TiNbSi₄ (C2/m, monoclinic), (001)-oriented surface, 21.5 Å thick by SCAN+rVV10 => work function Φ 4.49 eV
MnIrPt2 (P4/mmm), neutral Mn-on-Ir antisite, 32-atom cell, from the pure elements by OFR2 (remark: doubtful: it includes the strain energy of another functional's geometry) => formation enthalpy -0.45 eV